DFT results

Task: estimate the DFT-HSE06 result for a neutral vacant N site (Va_N) (site 7 of 8) in YInAl6N8 [Pm] (32-atom cell).
Answer: calculated maximum gap around the Fermi energy 1.704 eV and calculated HOMO-LUMO gap 0.000 eV

Task: estimate the HSEsol result for TlHSnF6 [P1].
Answer: calculated maximum gap around the Fermi energy 5.576 eV and calculated HOMO-LUMO gap 5.576 eV